DFT results

Formula & Symmetry & Case & Functional & Remark & Result \\
\hline
Sc2Nb2AuAg & Cm & (010) surface, 7.6 Å film & DFT-r2SCAN & - & density of states within about 0.2 eV of the Fermi level 0.758 states/eV per atom \\
cubic Cu$_{3}$Pt & Pm$\bar{3}$m, #221 & (111) facet, film 8.6 angstroms in thickness & WC & doubtful & density of states within about 0.2 eV of the Fermi level 0.351 states/eV per atom \\
hexagonal PdCo & P6$_{3}$/mmc, #194 & (10$\bar{1}$0) facet, film 6.9 angstroms in thickness & DFT-PBEsol & - & density of states within about 0.2 eV of the Fermi level 1.180 states/eV per atom; spin polarisation near the Fermi level -76.39 %; largest spin moment on one atom 1.956 μB \\
hexagonal NbMnC$_{2}$ & P6$_{3}$/mmc, #194 & (10$\bar{1}$0) facet, film 7.3 angstroms in thickness & DFT-PBEsol & doubtful & density of states within about 0.2 eV of the Fermi level 0.588 states/eV per atom \\
monoclinic ReMoS$_{4}$ & Cm, #8 & sheet, thickness 1 layer & DFT (LDA) & - & density of states within about 0.2 eV of the Fermi level 0.475 states/eV per atom \\
Ag & Fm-3m & (001) surface, 4.1 Å film & DFT-PBE & - & density of states within about 0.2 eV of the Fermi level 0.317 states/eV per atom \\
monoclinic W$_{6}$Ta & C2/m, #12 & - & DFT-PBEsol & - & density of states within about 0.2 eV of the Fermi level 0.379 states/eV per atom \\
tetragonal Al$_{2}$Y$_{3}$ & P4$_{2}$/mnm, #136 & (100) facet, film 12.4 angstroms in thickness & DFT-PBE & - & density of states within about 0.2 eV of the Fermi level 1.181 states/eV per atom \\
orthorhombic tungsten monophosphide & - & (100) facet, film 11.4 angstroms in thickness & DFT (LDA) & - & density of states within about 0.2 eV of the Fermi level 0.467 states/eV per atom \\
η-Sn$_{4}$Au & Ccce, #68 & (001) facet, film 6.7 angstroms in thickness & DFT-PBE & - & density of states within about 0.2 eV of the Fermi level 0.558 states/eV per atom \\
monoclinic tungsten diphosphide & - & - & PW91 & - & density of states within about 0.2 eV of the Fermi level 0.269 states/eV per atom \\
fcc cobalt metal & - & (001) facet, film 3.5 angstroms in thickness & RPBE & - & density of states within about 0.2 eV of the Fermi level 1.220 states/eV per atom; spin polarisation near the Fermi level -73.69 %; largest spin moment on one atom 1.798 μB \\
tetragonal ZnCu$_{4}$ & I4/m, #87 & - & RPBE & - & density of states within about 0.2 eV of the Fermi level 0.291 states/eV per atom \\
manganese monophosphide (MnP) & - & (001) film, thickness of about 9 Å, with substitution of the outermost P by As & DFT (LDA) & doubtful: the cells may be in different spin or electronic states, so their differences needn't come from the stated change & density of states within about 0.2 eV of the Fermi level 0.795 states/eV per atom; spin polarisation near the Fermi level -17.52 %; largest spin moment on one atom 1.713 μB \\
Heusler InCo$_{2}$Fe & Fm$\bar{3}$m, #225 & (110) facet, film 4.2 angstroms in thickness & DFT-PBEsol & - & density of states within about 0.2 eV of the Fermi level 1.275 states/eV per atom; spin polarisation near the Fermi level -55.53 %; largest spin moment on one atom 2.640 μB \\
tetragonal tungsten digermanide (WGe$_{2}$) & I4/mmm, #139 & (001) facet, film 4.1 angstroms in thickness & r2SCAN+rVV10 & - & density of states within about 0.2 eV of the Fermi level 1.121 states/eV per atom \\
MnAu4 & I4/m & (110) surface, 13.6 Å film & DFT-PBEsol & - & density of states within about 0.2 eV of the Fermi level 0.390 states/eV per atom; spin polarisation near the Fermi level -23.02 %; largest spin moment on one atom 3.959 μB \\
CsCl-type MgAu & - & (110) facet, film 18.4 angstroms in thickness & DFT-PBEsol & - & density of states within about 0.2 eV of the Fermi level 0.324 states/eV per atom \\
nisbite (nickel diantimonide) & - & (010) facet, film 6.4 angstroms in thickness & DFT-PBE & - & density of states within about 0.2 eV of the Fermi level 0.902 states/eV per atom \\
rock salt indium monoarsenide & - & (001) facet, film 8.5 angstroms in thickness & DFT-PBEsol & - & density of states within about 0.2 eV of the Fermi level 0.593 states/eV per atom \\
Pd4S & P-421c & (100) surface, 5.2 Å film & DFT-PBE & - & density of states within about 0.2 eV of the Fermi level 1.103 states/eV per atom \\
monoclinic WNbS$_{4}$ & Cm, #8 & - & DFT-PBE & - & density of states within about 0.2 eV of the Fermi level 0.448 states/eV per atom \\
hcp elemental ruthenium & - & - & RPBE & - & density of states within about 0.2 eV of the Fermi level 0.863 states/eV per atom; mean Fermi velocity 6.159 10⁵ m/s \\
indium monobismuthide (InBi) & - & (100) film, thickness of about 10 Å, with substitution of the outermost Bi by P & DFT-PBE & doubtful & density of states within about 0.2 eV of the Fermi level 0.287 states/eV per atom \\